Calculated properties

Within LDA, AlBNSb (P-6m2) is found to have a G_VRH of 35.96 GPa, a Young's modulus (Voigt–Reuss–Hill average) of 91.91 GPa, a second-order elastic constant C11 of 325.4 GPa, a second-order elastic constant C12 of 125.5 GPa, a second-order elastic constant C13 of 8.13 GPa and a second-order elastic constant C33 of 33.11 GPa. Within Stillinger-Weber (force field), CdZn5S5Te (P3m1) is found to have a G_VRH of 32.10 GPa, a Young's modulus (Voigt–Reuss–Hill average) of 86.87 GPa, a second-order elastic constant C11 of 166.9 GPa, a second-order elastic constant C12 of 86.22 GPa, a second-order elastic constant C13 of 68.91 GPa and a second-order elastic constant C33 of 122.0 GPa.